Simulation summary

* SrMn2O4 [Pmmn]: r2SCAN+U average volume of strontium atoms by Bader partitioning 18.0 Å³, average volume of manganese atoms by Bader partitioning 8.3 Å³, average volume of oxygen atoms by Bader partitioning 14.6 Å³
* La2CoPdO6 [P21/c]: r2SCAN+U average volume of lanthanum atoms by Bader partitioning 17.5 Å³, average volume of cobalt atoms by Bader partitioning 8.4 Å³, average volume of palladium atoms by Bader partitioning 10.8 Å³, average volume of oxygen atoms by Bader partitioning 11.7 Å³
* K4Ge(P2S6)2 [C2/c]: r2SCAN+rVV10 average volume of potassium atoms by Bader partitioning 21.9 Å³, average volume of germanium atoms by Bader partitioning 12.6 Å³, average volume of phosphorus atoms by Bader partitioning 10.9 Å³, average volume of sulfur atoms by Bader partitioning 32.3 Å³
* K2ReO4 [C2/m]: r²SCAN average volume of potassium atoms by Bader partitioning 19.7 Å³, average volume of rhenium atoms by Bader partitioning 14.5 Å³, average volume of oxygen atoms by Bader partitioning 18.3 Å³
* Na5Hf2F13 [C2/m]: r²SCAN average volume of sodium atoms by Bader partitioning 8.2 Å³, average volume of hafnium atoms by Bader partitioning 9.6 Å³, average volume of fluorine atoms by Bader partitioning 15.2 Å³
* Mn3O4F2 [C2/m]: r2SCAN+U average volume of manganese atoms by Bader partitioning 7.4 Å³, average volume of oxygen atoms by Bader partitioning 11.9 Å³, average volume of fluorine atoms by Bader partitioning 11.2 Å³
* Ba4AsPBr2 [P2/m]: r2SCAN+rVV10 average volume of barium atoms by Bader partitioning 30.1 Å³, average volume of arsenic atoms by Bader partitioning 46.6 Å³, average volume of phosphorus atoms by Bader partitioning 44.2 Å³, average volume of bromine atoms by Bader partitioning 44.2 Å³
* RuGa3 [P42/mnm]: r²SCAN average volume of ruthenium atoms by Bader partitioning 19.1 Å³, average volume of gallium atoms by Bader partitioning 17.0 Å³
* Ca3Ni2Zn2As4 [P-3m1]: r²SCAN average volume of calcium atoms by Bader partitioning 13.7 Å³, average volume of nickel atoms by Bader partitioning 17.7 Å³, average volume of zinc atoms by Bader partitioning 14.6 Å³, average volume of arsenic atoms by Bader partitioning 28.2 Å³
* Ba3In2Sb4 [Pnnm]: r2SCAN+rVV10 average volume of barium atoms by Bader partitioning 30.0 Å³, average volume of indium atoms by Bader partitioning 27.9 Å³, average volume of antimony atoms by Bader partitioning 48.4 Å³
* C6H17NO2P2 [P-1]: r2SCAN+rVV10 average volume of carbon atoms by Bader partitioning 11.6 Å³, average volume of hydrogen atoms by Bader partitioning 6.0 Å³, average volume of phosphorus atoms by Bader partitioning 4.9 Å³, average volume of oxygen atoms by Bader partitioning 19.0 Å³, average volume of nitrogen atoms by Bader partitioning 12.6 Å³
* ordered FrI0.75Cl0.25 [Cmmm]: r2SCAN+rVV10 average volume of francium atoms by Bader partitioning 47.3 Å³, average volume of iodine atoms by Bader partitioning 62.7 Å³, average volume of chlorine atoms by Bader partitioning 43.2 Å³
* Rb2LiInBi2 [Ibam]: r2SCAN+rVV10 average volume of rubidium atoms by Bader partitioning 32.3 Å³, average volume of lithium atoms by Bader partitioning 4.5 Å³, average volume of indium atoms by Bader partitioning 26.8 Å³, average volume of bismuth atoms by Bader partitioning 58.5 Å³
* Sr3Ca2P3 [P63/mcm]: r2SCAN+rVV10 average volume of strontium atoms by Bader partitioning 21.4 Å³, average volume of calcium atoms by Bader partitioning 15.0 Å³, average volume of phosphorus atoms by Bader partitioning 38.7 Å³
* Ca2Cu4Ga5 [Immm]: r²SCAN average volume of calcium atoms by Bader partitioning 13.7 Å³, average volume of copper atoms by Bader partitioning 16.5 Å³, average volume of gallium atoms by Bader partitioning 19.6 Å³
* BaCoPaO5 [C2/c]: r2SCAN+U average volume of barium atoms by Bader partitioning 25.0 Å³, average volume of cobalt atoms by Bader partitioning 10.5 Å³, average volume of protactinium atoms by Bader partitioning 15.8 Å³, average volume of oxygen atoms by Bader partitioning 16.3 Å³
* Mg8Ag [I4/mmm]: r²SCAN average volume of magnesium atoms by Bader partitioning 17.6 Å³, average volume of silver atoms by Bader partitioning 51.7 Å³
* BaAu10In2 [Fmmm]: r²SCAN average volume of barium atoms by Bader partitioning 23.7 Å³, average volume of gold atoms by Bader partitioning 21.1 Å³, average volume of indium atoms by Bader partitioning 16.3 Å³
* Ho(SeO3)F [P21/c]: r²SCAN average volume of holmium atoms by Bader partitioning 12.6 Å³, average volume of selenium atoms by Bader partitioning 13.4 Å³, average volume of oxygen atoms by Bader partitioning 13.6 Å³, average volume of fluorine atoms by Bader partitioning 12.5 Å³
* Ba5Mn5O14 [Ama2]: r2SCAN+U average volume of barium atoms by Bader partitioning 22.6 Å³, average volume of manganese atoms by Bader partitioning 7.8 Å³, average volume of oxygen atoms by Bader partitioning 12.8 Å³
* C7H9N2O4P [P-1]: r2SCAN+rVV10 average volume of carbon atoms by Bader partitioning 10.7 Å³, average volume of hydrogen atoms by Bader partitioning 3.7 Å³, average volume of phosphorus atoms by Bader partitioning 2.9 Å³, average volume of oxygen atoms by Bader partitioning 17.5 Å³, average volume of nitrogen atoms by Bader partitioning 17.1 Å³
* K2AgCuCl6 [C2/m]: r2SCAN+U+rVV10 average volume of potassium atoms by Bader partitioning 21.6 Å³, average volume of silver atoms by Bader partitioning 16.0 Å³, average volume of copper atoms by Bader partitioning 10.4 Å³, average volume of chlorine atoms by Bader partitioning 28.3 Å³
* TbMn6Ge6 [P6/mmm]: r²SCAN average volume of terbium atoms by Bader partitioning 15.3 Å³, average volume of manganese atoms by Bader partitioning 11.8 Å³, average volume of germanium atoms by Bader partitioning 17.3 Å³
* PtCr2Te6 [P-31m]: r2SCAN+rVV10 average volume of platinum atoms by Bader partitioning 20.6 Å³, average volume of chromium atoms by Bader partitioning 12.1 Å³, average volume of tellurium atoms by Bader partitioning 31.6 Å³
* WRuB [Pnma]: r²SCAN average volume of tungsten atoms by Bader partitioning 13.3 Å³, average volume of ruthenium atoms by Bader partitioning 13.9 Å³, average volume of boron atoms by Bader partitioning 7.8 Å³
* ZnSn [P63/mmc]: r²SCAN average volume of zinc atoms by Bader partitioning 16.6 Å³, average volume of tin atoms by Bader partitioning 27.0 Å³
* C9H9N3O6 [P-1]: r2SCAN+rVV10 average volume of carbon atoms by Bader partitioning 7.9 Å³, average volume of hydrogen atoms by Bader partitioning 5.8 Å³, average volume of oxygen atoms by Bader partitioning 15.5 Å³, average volume of nitrogen atoms by Bader partitioning 11.5 Å³
* La3Au3Zn8 [C2/m]: r²SCAN average volume of lanthanum atoms by Bader partitioning 21.9 Å³, average volume of gold atoms by Bader partitioning 25.7 Å³, average volume of zinc atoms by Bader partitioning 16.6 Å³
* Tl3SrMn2Cl9 [P-3m1]: r2SCAN+U+rVV10 average volume of thallium atoms by Bader partitioning 34.1 Å³, average volume of strontium atoms by Bader partitioning 18.1 Å³, average volume of manganese atoms by Bader partitioning 10.8 Å³, average volume of chlorine atoms by Bader partitioning 30.8 Å³
* Mo3RhB3 [Cmcm]: r²SCAN average volume of molybdenum atoms by Bader partitioning 12.7 Å³, average volume of rhodium atoms by Bader partitioning 14.2 Å³, average volume of boron atoms by Bader partitioning 8.0 Å³
* ZrVCo [Amm2]: r²SCAN average volume of zirconium atoms by Bader partitioning 14.6 Å³, average volume of vanadium atoms by Bader partitioning 14.1 Å³, average volume of cobalt atoms by Bader partitioning 16.3 Å³
* FrCu3SeS [P3m1]: r2SCAN+rVV10 average volume of francium atoms by Bader partitioning 43.9 Å³, average volume of copper atoms by Bader partitioning 19.8 Å³, average volume of selenium atoms by Bader partitioning 35.9 Å³, average volume of sulfur atoms by Bader partitioning 30.1 Å³